{"compound": "glassy Nb2O5", "system": "one N2 molecule", "method": "rev-vdW-DF2 on r2SCAN+rVV10 geometries", "remark": "not checked against measurements; a learned potential made the glass; in some cells the energy may include a settling of the glass", "incorporation energy at the lowest-energy site (relative to the isolated gas species, negative if bound, median of 5 supercells) [eV]": -0.16}
{"compound": "glassy Ga2O3", "system": "one triplet O2 molecule", "method": "PBE0-D3(BJ) on r2SCAN+rVV10 geometries", "remark": "not checked against measurements; a learned potential made the glass; the search can miss sites where the gas takes an electron or reacts", "incorporation energy at the lowest-energy site (relative to the isolated gas species, negative if bound, median of 5 supercells) [eV]": 0.83}
{"compound": "amorphous SnO2", "system": "one H2 molecule", "method": "r2SCAN+rVV10", "remark": "not checked against measurements; a learned potential made the glass; for the intact gas, which may also react with the glass", "incorporation energy at the lowest-energy site (relative to the isolated gas species, negative if bound, median of 5 supercells) [eV]": 0.21, "ZPE-corrected solution energy at the most stable site (relative to the free gas, negative if bound, median of 5 cells) [eV]": 0.37}
{"compound": "amorphous Si40O70 cell representing SiOₓ at x = 1.75", "system": "one He atom", "method": "PBE0-D3(BJ) on r2SCAN+rVV10 geometries", "remark": "not checked against measurements; the glass is a bond-switching model; in some cells a structure isn't fully relaxed", "incorporation energy at the lowest-energy site (relative to the isolated gas species, negative if bound, median of 5 supercells) [eV]": -0.06}
{"compound": "porous OSG (SiCOH) with CH3/Si = 2/3 (Si27C18O45H54 cell)", "system": "one NO molecule", "method": "r2SCAN on r2SCAN+rVV10 geometries", "remark": "not checked against measurements; the glass is a bond-switching model; the search can miss sites where the gas takes an electron or reacts", "incorporation energy at the lowest-energy site (relative to the isolated gas species, negative if bound, median of 5 supercells) [eV]": -0.09}
{"compound": "glassy Y2Si2O7", "system": "one triplet O2 molecule", "method": "r2SCAN on r2SCAN+rVV10 geometries", "remark": "not checked against measurements; a learned potential made the glass; the search can miss sites where the gas takes an electron or reacts", "incorporation energy at the lowest-energy site (relative to the isolated gas species, negative if bound, median of 5 supercells) [eV]": 0.45}
{"compound": "glassy Al2SiO5", "system": "one Ne atom", "method": "PBE0-D3(BJ) on r2SCAN+rVV10 geometries", "remark": "not checked against measurements; a learned potential made the glass; in some cells counted from a lower form of the glass", "incorporation energy at the lowest-energy site (relative to the isolated gas species, negative if bound, median of 5 supercells) [eV]": 0.07}
{"compound": "amorphous GeS2", "system": "one Ne atom", "method": "PBE0-D3(BJ) on r2SCAN+rVV10 geometries", "remark": "not checked against measurements; a learned potential made the glass; in some cells a lower site may be missing", "incorporation energy at the lowest-energy site (relative to the isolated gas species, negative if bound, median of 5 supercells) [eV]": -0.06}